Simulation summary

- CdNiTi2O6 in R3, Bi at the Cd position, 1 out of 4: PW91 (remark: doubtful: it includes the strain energy of another functional's geometry) substitution energy E_sub 1.08 eV
- Hf2TiN3 in I4/mmm, Sn at the Hf position, 1 out of 10: SevenNet-l3i5 (machine-learned potential) substitution energy E_sub 5.98 eV